model of the native oxide film on cobalt, wurtzite CoO(0001) with bridging OH at a surface density of 5.7 nm⁻², MoF6 adsorbed, 1.40 nm² surface unit cell; transition-state theory on rev-vdW-DF2//r2SCAN+rVV10 (remark: not checked against measurements; includes a rearrangement of the surface; this method nearly closes the oxide's gap); Arrhenius activation energy of molecular desorption (250 °C): 2.53 eV; log10 of the rate constant of molecular desorption in s⁻¹ (150 °C): -13.0; log10 of the rate constant of molecular desorption in s⁻¹ (250 °C): -7.2; log10 of the rate constant of molecular desorption in s⁻¹ (350 °C): -3.3; log10 of the rate constant of molecular desorption in s⁻¹ (450 °C): -0.5
dried amorphous SiO2, with strained, exposed Si and 1.4 free OH per nm², tricarbonyl(trimethylenemethane)ruthenium adsorbed on a full inhibitor layer of aniline (bound by aniline → C6H6N* + H*; 1.4 per nm²), 1.45 nm² cell; transition-state theory on optB88-vdW//r2SCAN+rVV10 (remark: not checked against measurements; one patch of a glass that a learned potential made; the slab has a lower form; with estimated vibrations); Arrhenius activation energy of molecular desorption (250 °C): 0.75 eV; log10 of the rate constant of molecular desorption in s⁻¹ (150 °C): 8.6; log10 of the rate constant of molecular desorption in s⁻¹ (250 °C): 10.4; log10 of the rate constant of molecular desorption in s⁻¹ (350 °C): 11.5